Calculated properties

We ran HSE on a neutral Sn-on-Ge antisite (site 1 of 2) in HfSnGe2O8 (Imm2) (36-atom cell, from the pure elements) (remark: doubtful: it includes the strain energy of another functional's geometry) and found that its formation energy is -0.06 eV.